When hexagonal close-packed Al is calculated with GGA-PBEsol, the density of states within about 0.2 eV of the Fermi energy is 0.426 states/eV per atom and the average electron speed at the Fermi level is 14.68 10⁵ m/s.
When LaGa2 [P6/mmm, hexagonal] (same cell size and shape as LaCu2) is calculated with MS2, the density of states within about 0.2 eV of the Fermi energy is 0.580 states/eV per atom and the average electron speed at the Fermi level is 4.496 10⁵ m/s.